When CoIn (space group No. 191) is calculated with DFT-r2SCAN, the density of states within about 0.2 eV of the Fermi level is 0.523 states/eV per atom, the spin polarisation near the Fermi level is -55.72 % and the largest spin moment on one atom is 1.726 μB.
When the (100) Mg5Sb surface (space group No. 65) (4.4 Å thick film) is calculated with DFT-PBEsol, the density of states within about 0.2 eV of the Fermi level is 0.534 states/eV per atom.